Calculated properties

When GaTh5Se4 (I4/m, no. 87) is calculated with r2SCAN+rVV10, the absorption cross section per unit volume of a small sphere in water from 400 to 700 nm is 29 μm²/μm³ and the absorption cross section per unit volume of a small sphere in water from 700 to 1350 nm is 8.2 μm²/μm³. When C16H24N2NiO14S2 (P-1, no. 2) is calculated with r2SCAN+rVV10, the DOS effective mass m_d* of the conduction band is 6.4 mₑ, the N_C (300 K) is 4e+20 cm⁻³, the ΔE to next CB (same spin) is 0.27 eV, the exchange splitting between the conduction band minima of the two spin channels is 0.00 eV, the hole mass is 4.4 mₑ and the density-of-states mass m_d* for holes is 7.1 mₑ.